First-principles data

* diffusion of the interstitial H along the coincidence interface of Si-terminated CoSi2(111) with bcc Ta(110), 5:8 interface supercell, azimuthal rotation 24.7°, misfit strain of 0.5% and -1.5% taken up by Ta: PBEsol (remark: the same calculation in r2SCAN missed its lab check; an idealized interface; the defect probably lies lower away from the interface) migration energy along [-101] 0.28 eV, migration energy along [1-21] 0.28 eV, minimum migration barrier over directions, relative to the bulk value -0.02 eV, migration barrier in the easiest direction minus the bulk's, plus the segregation energy -0.99 eV
* IrAl (space group Pm-3m), Mg migration by the vacancy mechanism, on Ir's site, paired with a vacancy of Ir: optB86b-vdW on r2SCAN geometries (remark: not checked against measurements; an upper bound; activation energies built on it missed their lab check) 3D migration barrier 4.61 eV, highest saddle-point energy for solute jumps, relative to the most stable solute–vacancy pair 1.43 eV
* Al1 N2 Ti1 (space group I41/amd, #141), vacancy-mediated migration of Cd, ordered-alloy cell, substitutional defect at N as a complex with a N monovacancy: optB86b-vdW on r2SCAN geometries (remark: not checked against measurements; activation energies built on it missed their lab check) migration barrier within the (001) plane 3.42 eV, upper bound on the migration barrier for three-dimensional diffusion 3.62 eV
* RhSi (rhodium monosilicide) (space group Pnma, #62), interstitial Sb (Sb_i) diffusion, lattice parameters b < a < c: RPBE on r2SCAN geometries (remark: not checked against measurements) migration energy along [010] 2.39 eV, migration barrier within the (100) plane 2.52 eV, 3D migration barrier 2.70 eV, dissolution energy of Sb at the rate-limiting saddle point (reference: bulk antimony) 5.86 eV